Zr₃CrAl₂C₂ (space group No. 156), at the lattice parameters of Ta₃CrAl₂C₂ | HSE06 hybrid DFT | density of states within about 0.2 eV of the Fermi energy: 0.318 states/eV per atom
La₄GeTeSe₂ (space group No. 139) | DFT (PBEsol) | density of states within about 0.2 eV of the Fermi energy: 0.435 states/eV per atom
tantalum monoboride (space group No. 62) | DFT-LDA | density of states within about 0.2 eV of the Fermi energy: 0.195 states/eV per atom
Al₄As₃N (space group No. 221), at the lattice parameters of Ga₄As₃N | LAK (remark: doubtful) | density of states within about 0.2 eV of the Fermi energy: 0.350 states/eV per atom
Mn₂PtPdNi₂ (space group No. 123), pressure: 2 GPa | DFT (PBEsol) | density of states within about 0.2 eV of the Fermi energy: 1.063 states/eV per atom | spin polarization near EF: -16.75 % | max. atomic spin moment ms: 3.541 μB | μ_orb of the most magnetic element: 0.007 μB
InCuFe₂S₄ (space group No. 121), +1.5% biaxial strain in (001), no Poisson relaxation | DFT (PBEsol) | density of states within about 0.2 eV of the Fermi energy: 0.886 states/eV per atom | max. atomic spin moment ms: 2.787 μB | strain energy: 3.894 meV per atom | average in-plane stress (σxx + σyy)/2 (tensile > 0): 2.251 GPa
Ca₂MgPt₄Ge₃ (space group No. 115) | TM | density of states within about 0.2 eV of the Fermi energy: 0.576 states/eV per atom
YTiPd₆ (space group No. 25), at the lattice parameters of YTiAu₆ | DFT-LDA | density of states within about 0.2 eV of the Fermi energy: 0.573 states/eV per atom